Computed values

B3LYP-D4/C-PCM gives the fourth transition state in the aqueous cleavage of the Si-N bond of SiH(NH2)2-NHSiH3 (a cluster model of hydrogen-rich nitride or polysilazane) by acid hydrolysis with H3O⁺ (3 further explicit waters, etchant at 1 mol/L, associative path; at this point: Si-O forms) a silicon–nitrogen separation along the bond to the leaving group of 1.769 Å, a magnitude of the imaginary wavenumber of 101 cm⁻¹, a length of the forming Si–O bond of 2.538 Å and an angle between the incoming and leaving groups at the reaction center of 78 °.
B3LYP-D4/C-PCM predicts that the first transition state in the aqueous cleavage of the Si-N bond of Si(NH2)2F-NHSiH3 (a cluster model of silicon nitride) by F⁻ (1 further explicit water, etchant at 1 mol/L, associative path; at this point: Si-F forms) has a silicon–nitrogen separation along the bond to the leaving group of 1.717 Å, a magnitude of the imaginary wavenumber of 95 cm⁻¹, a length of the forming Si–F bond of 2.636 Å and an angle between the incoming and leaving groups at the reaction center of 75 °.
ωB97X-D3(BJ) gives the reactant complex of the gas-phase ligand exchange Si(CH3)3(N(CH3)2) + AlCl3 → SiCl(CH3)3 + Al(N(CH3)2)Cl2 (singlet) a Si–N separation for the bond that undergoes scission in the reaction of 1.84 Å, a silicon-nitrogen bond order from Mayer analysis for the bond that the reaction breaks of 0.79, an Al–Cl separation for the bond that undergoes scission in the reaction of 2.12 Å, an aluminum-chlorine bond order from Mayer analysis for the bond that the reaction breaks of 1.10, a distance between the Si and Cl atoms that become bonded in the reaction of 3.66 Å and a Mayer bond order (MBO) of the Si–Cl bond created during the reaction of 0.03.
B3LYP-D4/C-PCM predicts that the second transition state in the aqueous cleavage of the Si-N bond of Si(NH2)2F-NHSiH3 (a cluster model of silicon nitride) by H3PO4 (no further explicit waters, etchant at 1 mol/L, associative path; at this point: H transfer) has a silicon–nitrogen separation along the bond to the leaving group of 1.806 Å and a magnitude of the imaginary wavenumber of 1077 cm⁻¹.